First-principles data

With HSE12s, we obtain for Mo incorporated on the Au sublattice (Mo_Au) in alpha-AuTi (substitution level 1/16) a D(E) averaged from about 0.4 eV below to about 0.4 eV above E_F of 0.416 states/eV per atom. With HSE06, we obtain for Ge incorporated on the Al sublattice (Ge_Al) in rhombohedral AlBaMgPd in R3m, No. 160 (substitution level 1/8) a D(E) averaged from about 0.4 eV below to about 0.4 eV above E_F of 0.562 states/eV per atom. Calculations on a neutral Al-on-Ni antisite in MgPtNiAl in F-43m (32-atom cell) with r2SCAN yield a D(E) averaged from about 0.4 eV below to about 0.4 eV above E_F of 0.423 states/eV per atom. With r2SCAN, we obtain for a neutral Ca vacancy (V_Ca) (14-fold site) in orthorhombic Ca3CuPt3 in Cmcm, No. 63 (42 atoms/cell) a D(E) averaged from about 0.4 eV below to about 0.4 eV above E_F of 0.401 states/eV per atom.